First-principles data

Nb$_{3}$Al$_{2}$C (niobium aluminum carbide) (P4$_{1}$32, No. 213) | PET-MAD-S 1.6 (machine-learned potential) | heat of formation: -0.57 eV per atom
Ta-Nb compound Ta$_{3}$Nb$_{8}$ (C2/m, No. 12) | r²SCAN+SOC | electronic density of states near the Fermi level (within about 0.4 eV): 1.353 states/eV per atom
ZrSn$_{3}$Se$_{8}$ (zirconium tin selenide) (P2/m, No. 10), Bi$_{\mathrm{Se}}$ (site 1 of 3), on 1 of 16 sublattice sites | HSE06+D3(BJ) | theoretical HOMO-LUMO gap: 0.000 eV
ordered Ta$_{0.625}$Nb$_{0.375}$C (R$\bar{3}$m, No. 166), Hf$_{\mathrm{Nb}}$ (site 2 of 2), 16.7% Hf doping | r²SCAN | electronic density of states near the Fermi level (within about 0.4 eV): 0.313 states/eV per atom
MgPb3S4 (R-3m), (11-20) surface, 6.1 Å film | r²SCAN | γ$_{surf}$: 0.57 J/m²
Nb-Co-Al compound NbCo$_{4}$Al$_{5}$ (P4/mmm, No. 123) | MACE-MPA-0 (machine-learned potential) | lowest q = 0 optical phonon frequency ν$_{opt}$ (minus sign if imaginary): 93.63 cm⁻¹
LaZn2GaGe (P4/nmm), neutral Ge-on-Ga antisite, 40-atom cell, from the pure elements | BLYP (remark: doubtful: it includes the strain energy of another functional's geometry) | energy of formation: 0.46 eV
Ag$_{6}$BiAsO$_{8}$ (R3, No. 146) | r²SCAN | incompressibility: 74 GPa
Mn-Ir compound MnIr$_{4}$ (I4/m, No. 87), (110) surface, 12.7 Å slab | PBEsol+DMFT (remark: not the ground state) | largest lasting magnetic moment of any d shell in the paramagnetic regime: 3.297 μ_B | largest instantaneous d-shell moment m$_{inst}$: 3.531 μ_B
Ta-Co-Sn compound Ta$_{2}$Co$_{3}$Sn (P6$_{3}$/mmc, No. 194), (10$\bar{1}$0) surface, 8.6 Å slab | PET-OMat-S (machine-learned potential) | γ$_{surf}$: 2.47 J/m²
YAsTe (P4/nmm, No. 129), Y$_{\mathrm{Te}}^{×}$, 48-site supercell | r²SCAN+SOC (remark: doubtful: the cells may differ in a second way, such as a distortion that only some of them made, so their differences needn't come from the stated change) | electronic density of states near the Fermi level (within about 0.4 eV): 0.206 states/eV per atom
Ta$_{2}$WMoO$_{11}$ (tantalum tungsten molybdenum oxide) (R3m, No. 160), Nb$_{\mathrm{Ta}}$ (site 2 of 2), on 1 of 4 sublattice sites | HSE | theoretical widest DOS gap near the Fermi level E$_{F}$: 3.907 eV | theoretical HOMO-LUMO gap: 3.907 eV
ordered Hf$_{0.2}$Ti$_{0.8}$C (I4/mmm, No. 139), (110) surface, 8.7 Å slab | HSE | vacuum work function: 4.41 eV
ordered VSnS$_{1.5}$Se$_{2.5}$, Vac$_{\mathrm{S}}^{×}$ (site 1 of 3) in a sheet, 36-site supercell | HSE (remark: doubtful: the cells may be in different spin or electronic states, so their differences needn't come from the stated change) | theoretical HOMO-LUMO gap: 0.886 eV
MgRuNiGa (F-43m), (110) surface, 8.4 Å film | optB86b-vdW (remark: doubtful: it includes the strain energy of another functional's geometry) | γ$_{surf}$: 1.80 J/m²
SrPt$_{2}$GaGe (strontium platinum gallium germanide) (P4/nmm, No. 129), V$_{\mathrm{Pt}}^{×}$ (4-fold site), 30-site supercell | r²SCAN | electronic density of states near the Fermi level (within about 0.4 eV): 0.500 states/eV per atom
Mn-Co compound Mn$_{2}$Co$_{5}$ (C2/m, No. 12) | MEAM (force field) | cell volume per atom: 11.4 Å3/atom
Mg-Hf-Pd compound MgHf$_{2}$Pd$_{9}$ (P4/mmm, No. 123), V$_{\mathrm{Pd}}^{×}$ (site 3 of 4), 24-site supercell | r²SCAN | average outward displacement of the defect's nearest neighbors: -0.037 Å | maximum change in position of a host atom: 0.064 Å
Sr2ZrTiO6 (C2/m), neutral Sr vacancy, 30-atom cell, from the pure elements | GGA-PBEsol | energy of formation: 8.89 eV
PbN3Br (Pnma), (010) surface, 4.2 Å film | HSE | theoretical direct gap E$_{g}$,dir: 3.903 eV
Fe$_{2}$Co$_{3}$Ni$_{3}$B$_{4}$ (iron cobalt nickel boride) (Amm2, No. 38) | GGA-PBEsol | cell volume per atom: 8.5 Å3/atom
Mg2Cd3S4Te (R3m), neutral Mg interstitial, 40-atom cell | r²SCAN (remark: doubtful: the cell, or its vacuum, may be too small for this result) | maximum change in position of a host atom: 0.342 Å
Zr3RuZn2 (P-3m1), Hg substituting for Zn, 1 in 12 | r²SCAN | lattice parameter a: 4.667 Å | c-axis lattice parameter: 5.791 Å | avg. dopant–NN distance (14 neighbors): 3.103 Å | volume change per atom: 0.998 %
Co-Ag-Al compound Co$_{3}$Ag$_{2}$Al$_{3}$ (C2, No. 5) | GGA-PBEsol | electronic density of states near the Fermi level (within about 0.4 eV): 0.883 states/eV per atom | spin polarization ratio near the Fermi energy: -53.05 % | largest local magnetic moment (spin contribution): 1.257 μ_B